DFT results

In for Ge in the film (site 11, with 4 Ti, 2 Ge and 1 Si as neighbours) at a contact of amorphous Ti0.50(Si,Ge)0.50 on Si0.5Ge0.5, wide sample 4 was studied in a tunnelling model on HSE06+SOC, where its log base 10 of the area-specific contact resistance in Ω cm² equals -8.82. the insertion of C(OH)(OCH3) into H3Si-PH2 was studied in MP2 (PySCF), where its complex binding energy equals 11.51 kJ mol⁻¹, its barrier to insertion equals 47.07 kJ mol⁻¹ and its product energy relative to separated reactants equals -126.12 kJ mol⁻¹. the Σ9(114) copper grain boundary containing an interstitial carbon impurity at position 1 was studied in DFT-r2SCAN, where its segregation energy per defect equals -0.204 eV, its grain boundary energy equals 0.612 J/m^2, its grain-boundary free volume equals 0.439 Å and its area-specific resistance (ASR) equals 0.4029 fΩ m². O/Pt/Ir/Pt(111) at +0.5% strain was studied in RPA (GPAW, cutoff ev: 380, free layers: 2, layers: 5), where its Ead of O at 1/4 ML coverage equals -1.21 eV, its incremental adsorption energy of O from 1/4 to 1/2 ML coverage equals -0.642 eV and its E_ads(O) from 1/2 to 1 ML equals 0.256 eV. Within PET-MAD (a learned potential, unrelaxed), C-doped a-Y0.33Si0.67/Si contact sample 2 (dopant on Si site 3, layer 1, coordination: 2 Y + 3 Si) is found to have an E_seg relative to the bulk of -0.147 eV. Within PET-MAD (a learned potential), the (10-11) ruthenium grain boundary containing an interstitial boron impurity in cavity 3 is found to have a segregation energy per defect of -1.12 eV and a grain-boundary free volume of 0.501 Å. B-doped a-Co0.50Si0.50/Si contact sample 4 (dopant on Si site 3, layer 1, coordination: 3 Co + 2 Si) was studied in PET-MAD (a learned potential, unrelaxed), where its E_seg relative to the bulk equals 0.166 eV. oxygen chemisorbed on a one-atom-thick osmium overlayer on the (111) face of silver at -3 percent strain was studied in the mean of r2SCAN and BEEF-vdW, where its Ead of O at 1/4 ML coverage equals -3.49 eV, its incremental adsorption energy of O from 1/4 to 1/2 ML coverage equals -3.18 eV, its E_ads(O) from 1/2 to 1 ML equals -2.04 eV, its work function change at 1/4 ML equals -0.27 eV, its perpendicular O–substrate stretch at θ = 1/4 ML equals 373 1/cm and its surface–subsurface layer swap energy with adsorbed O equals 1.2 eV per atom. Si hopping along C(for Si³⁺)-O-Si⁴⁺ at a Si(001)/SiO2 interface, model B (across 1: Si-O-Si 123°) at -2.0% strain was studied in HSE06 (CP2K, on relaxed structures, test path: True), where its energy difference for the hop (final minus initial) equals 1.90 eV and its diffusion barrier equals 2.97 eV. a Σ5(210) boundary in copper modeled in a 2-fold cell with an interstitial oxygen impurity at site 1 was studied in LDA (SIESTA, on a learned potential's structure, single-ζ), where its area-specific resistance (ASR) equals 0.6336 fΩ m². a Σ3 (112) twin boundary in copper was studied in LDA (CP2K, unrelaxed, basis: double-ζ polarised, mesh ang: 28, reach ang: 12, transmission mesh ang: 130), where its area-specific resistance (ASR) equals 0.106 fΩ m². Sb for Si in plane 1 (site 4, with 2 Ti and 2 Si as neighbours) at a contact of amorphous Ti0.50Si0.50 on Si, sample 8 was studied in DFT-r2SCAN, where its V_doped − V_undoped equals 7.03 Å^3, its residual energy (dopant removed) equals 0.0015 eV and its absolute residual ΔV after dopant removal equals 0.23 Å^3.